Compound, Space group, Case, Functional, Remark, Result, experimental value
Co5Pt6Ni, Immm, "(001) surface, 5.6 Å film", PBEsol, -, computed Eg 0.00 eV, -
Br4 In1 K2 Na1, P2/m, -, r2SCAN, -, lattice constant a 7.867 Å; lattice parameter b 4.568 Å; c lattice constant 8.024 Å, -
PtAu3, Pmmm, "(110) surface, 7.0 Å film", HSE06, doubtful, work function Φ 5.29 eV, -
Cu1 Ge1 O3, P2_1/c, "(010) surface plane, 6.8 Å film", PBEsol, doubtful: two programs disagree under PBEsol, net magnetic moment μ 0.20 μB per atom, -
Ag1 Au1 La1 Pd1, R3m, "(11-20) surface plane, 11.5 Å film", r²SCAN+SOC, -, DOS within ~0.2 eV of EF 0.415 states/eV per atom, -
BaYBSe4, P21/m, "La substituting for Ba, 1 in 8", HSE06, -, computed largest energy gap near the Fermi level 1.949 eV; computed energy gap between occupied and unoccupied states 0.000 eV, -
Sc3RhAl3Sn2, P-62m, "(10-10) surface, 12.0 Å film", PBEsol, -, DOS within ~0.2 eV of EF 0.548 states/eV per atom, -
Cd1 Hg1 Te2, P3m1, "(11-20) surface plane, 4.6 Å film", HSE06, -, ionization potential 5.80 eV, -
SrLaGaO4, I4mm, "(100) surface, 3.8 Å film", r²SCAN+D3(BJ)-ATM, -, EA 1.39 eV, -
C1 Ni6 Zn2, Fm-3m, "silver on the zinc site, 1 in 8", WC, doubtful, DOS within ~0.4 eV of EF 0.675 states/eV per atom, -
Cu2HgSnSSe3, Cm, -, revPBE0+SOC, -, computed largest energy gap near the Fermi level 1.103 eV; computed energy gap between occupied and unoccupied states 1.103 eV, -
Pb2Sn2SeTe3, C2/m, "(010) surface, 11.1 Å film", PBEsol, -, work function Φ 4.28 eV, -
Gd2SiO5, P21/c, "Al substituting for Si, 1 in 4", HSE06, -, computed largest energy gap near the Fermi level 4.984 eV; computed energy gap between occupied and unoccupied states 1.070 eV; M_tot per cell 55 μ_B; maximum local spin moment 6.941 μ_B, "undoped Gd2SiO5 (monoclinic, P21/c): band gap 5.95 eV (single crystal)"
Sc6 Se5 Sn1, C2/m, "neutral missing selenium atom (site 1 of 3), 36-atom cell, from the pure elements", HSE06, doubtful: it includes the strain energy of another functional's geometry, formation energy 3.89 eV, -
Pb8S2Te5Se, P2/m, -, PBEsol, doubtful: the gap is so narrow that the bands may be inverted, effective mass of electrons 0.12 m₀, -
Ba2 Ir1 O6, Fm-3m, "neutral missing barium atom, 72-atom cell", r2SCAN, -, mean outward NN displacement Δr around the defect 0.057 Å; maximum displacement of a host atom from its unrelaxed position 0.070 Å, -
Al1 O5 Sc1 Ti1, Cmc2_1, "fluorine on the oxygen site (site 4 of 5), 1 in 30", HSE06, -, substitution energy E_sub -0.27 eV, -
C1 Nb1 Sn1 V1, P-6m2, "neutral missing vanadium atom, 32-atom cell", HSE06, -, DOS within ~0.4 eV of EF 0.444 states/eV per atom, -
Al2 Pd1, Fm-3m, "calcium on the palladium site, 12.5% Ca", MGGAC, -, DOS within ~0.4 eV of EF 0.309 states/eV per atom, -
Sb2 Sr2 Te1, I4/mmm, -, MS0, doubtful, DOS within ~0.2 eV of EF 0.104 states/eV per atom, -
TiRhPtZn, I-4m2, "(100) surface, 10.0 Å film", AM05, -, DOS within ~0.2 eV of EF 0.765 states/eV per atom, -
La4 O12 Ti3, R-3, "potassium on the lanthanum site (6-fold site), 1 in 8", r2SCAN, -, lattice constant a 5.572 Å; c lattice constant 26.66 Å; relative change in mean atomic volume 2.077 %, -
Cd1 Te1, Pbca, "(010) surface plane, 18.4 Å film", WC, doubtful: it includes the strain energy of another functional's geometry, specific surface energy 0.16 J/m^2, -
O6 Ru2 Sr1, P-31m, "rhenium on the ruthenium site, 1 in 6", r2SCAN, -, lattice constant a 5.234 Å; c lattice constant 5.237 Å; average nearest-neighbor distance at the 6-coordinate dopant site 1.901 Å; relative change in mean atomic volume 1.464 %, -